compound & symmetry & functional & result \\
\hline
orthorhombic HfCuGaAl & No. 47 & r2SCAN meta-GGA & mean Bader atomic volume of hafnium 14.7 Å³; mean Bader atomic volume of copper 16.1 Å³; mean Bader atomic volume of gallium 18.4 Å³; mean Bader atomic volume of aluminum 13.5 Å³ \\
orthorhombic Rb$_{2}$NiBr$_{2}$Cl$_{2}$ & No. 65 & r2SCAN+U+rVV10 & Cl 3p PDOS per atom integrated over occupied states 5.7; DOS-weighted average of E − E$_{VBM}$ over occupied Cl 3p states -1.89 eV \\
rhombohedral Cs$_{4}$La$_{3}$BiS$_{8}$ & No. 166 & r2SCAN+rVV10 & theoretical E$_{gap}$ with SO coupling 2.40 eV \\
MnRhIr2 & P4/mmm & r2SCAN meta-GGA & absolute local spin moment on Mn including SOC 3.52 μ_B \\
rhombohedral Cs$_{2}$Rb$_{2}$CdSb$_{2}$ & No. 166 & r2SCAN+rVV10 shifted to the HSE06 gap & refractive index perpendicular to the c axis at 589 nm 2.67; n$_{c}$(589 nm) 4.01 \\
rhombohedral CsBiSeS & No. 160 & r2SCAN+rVV10 & S quadrupolar coupling constant C$_{Q}$ (absolute value) 3.68 MHz; highest-frequency S NQR line 1.84 MHz \\
tetragonal La$_{4}$Ir$_{2}$Ge & No. 122 & r2SCAN meta-GGA & shortest La–Ir bond length 2.81 Å; shortest La–Ge bond length 3.03 Å \\
Zr4Ir7Ga6 & Im-3m & r2SCAN meta-GGA & DOS at the Fermi level 0.81 per eV per atom \\